When BCl3 adsorbed on bare RuAl(110) (coverage 1.00 per nm², reacted: split into BCl2 (on Ru) and Cl (on Al and Ru), 1 B-Cl bond opened) is calculated with rev-vdW-DF2 (remark: the same calculation in r2SCAN+rVV10 missed its lab check; other products may be lower), the reactive adsorption energy from the gas (negative if exothermic) is -2.41 eV.
When SiF$_4$ adsorbed on a bare anatase TiO$_2$(101) slab (coverage 0.86 per nm², reacted: split into SiF3 (on O and Ti) and F (on Ti), 1 Si-F bond opened) is calculated with RPBE-D3//r²SCAN+rVV10 (remark: not checked against measurements; other products may be lower), the reactive adsorption energy from the gas (negative if exothermic) is -0.86 eV.
When SiI$_4$ on clean C54-TiSi$_2$(001) (coverage 0.64 per nm², reacted: split into Si (on Si and Ti) and 4 × I (on Ti), 4 I-Si bonds opened) is calculated with optB88-vdW (remark: not checked against measurements; the thin slab distorts; the surface is metastable, as it has a lower form; other products may be lower), the reactive adsorption energy from the gas (negative if exothermic) is -6.47 eV.
We ran ωB97M-V//r²SCAN+rVV10 on AlEt3 adsorbed on Si0.5Ge0.5(100)-(2×1), with one H on each dimer atom (coverage 0.82 per nm², reacted: split into AlC4H10 (on Ge) and C2H5 (on Si), 1 Al-C bond opened) (remark: not checked against measurements; one random arrangement of the alloy; counts from the monomer, though the vapour can be largely dimers; other products may be lower) and found that its reactive adsorption energy from the gas (negative if exothermic) is -1.09 eV.
We ran HSE06-D3//r²SCAN+rVV10 on atomic H adsorbed on GaN(0001), with H on three in four of the top Ga atoms (coverage 0.95 per nm², reacted: H2 (with H from the surface, unbound)) (remark: not checked against measurements; the slab has an unscreened polarization field; other products may be lower) and found that its reactive adsorption energy from the gas (negative if exothermic) is -1.21 eV.
When W(NtBu)2(NMe2)2 adsorbed on bare Ru(0001) (coverage 0.63 per nm², reacted: split into WC10H24N3 (on Ru) and C2H6N (on Ru), 1 W-N bond opened) is calculated with r²SCAN+rVV10 (remark: this method missed its lab check; other products may be lower), the reactive adsorption energy from the gas (negative if exothermic) is -4.10 eV.
We ran ωB97M-V//r²SCAN+rVV10 on dicobalt hexacarbonyl tert-butylacetylene adsorbed on hydroxylated monoclinic ZrO2(-111), with 4.5 bridging OH per nm² (coverage 0.75 per nm², reacted: 1 of its O on 1 Zr, 1 of its Co on 1 O, rearranged, and in the adsorbate 1 Co-C bond opened and 1 C-C and 1 Co-C bonds formed, and in the surface 1 Zr-O bond opened) (remark: not checked against measurements; other products may be lower) and found that its reactive adsorption energy from the gas (negative if exothermic) is -1.43 eV.
We ran HSE06-D3//r²SCAN+rVV10 on H2S adsorbed on hydroxylated hexagonal La2O3(0001), with 10.0 OH per nm² (coverage 0.83 per nm², reacted: split into SH (on La) and H (on O), 1 S-H bond opened) (remark: not checked against measurements; one of several forms of this termination; the surface is metastable, as it has a lower form; other products may be lower) and found that its reactive adsorption energy from the gas (negative if exothermic) is -1.47 eV.
We ran rev-vdW-DF2//r²SCAN+rVV10 on HF adsorbed on bare tetragonal SrTiO$_3$(001) with SrO termination (coverage 0.83 per nm², reacted: split into F (on Sr) and H (on O), 1 F-H bond opened) (remark: not checked against measurements; the real surface's reconstruction is left out) and found that its reactive adsorption energy from the gas (negative if exothermic) is -2.16 eV.
We ran RPBE-D3//r²SCAN+rVV10 on Cl2 adsorbed on Si(100)-(2×1), with one F on each dimer atom (coverage 0.85 per nm², reacted: split into 2 × Cl (on Si), 1 Cl-Cl bond opened) (remark: not checked against measurements; other products may be lower) and found that its reactive adsorption energy from the gas (negative if exothermic) is -3.28 eV.
We ran vdW-DF2 on Hf(OtBu)4 adsorbed on W(110), with half a layer of O in threefold hollows (2×1) (coverage 0.59 per nm², reacted: split into HfC12H27O3 (on O) and C4H9O (on W), 1 Hf-O bond opened) (remark: not checked against measurements; other products may be lower) and found that its reactive adsorption energy from the gas (negative if exothermic) is -1.38 eV.
We ran vdW-DF2 on Si2Cl6 adsorbed on bare Ir(111) (coverage 0.98 per nm², reacted: split into SiCl2 (on Ir), SiCl3 (on Ir) and Cl (on Ir), 1 Si-Si and 2 Si-Cl bonds opened and 1 Si-Cl bond formed) (remark: the same calculation in r2SCAN+rVV10 missed its lab check; other products may be lower) and found that its reactive adsorption energy from the gas (negative if exothermic) is -2.47 eV.